amorphous SiO$_2$ with a surface OH density of 4.1 nm⁻², band of the rock of CH3 bonded to C (2 modes per cell) at the reacting site after the step O-H* + SiMe3(NEt2) → O-SiMe2(NEt2)* + CH4, 1.5 nm² supercell / r2SCAN+rVV10 (remark: such values missed their lab check in r2SCAN+rVV10; one small patch, and a learned potential made the glass; the product may have lower forms) / ν̃_harm of the band's lowest-wavenumber component: 1104 cm-1 / harmonic wave number of the uppermost mode in the band: 1113 cm-1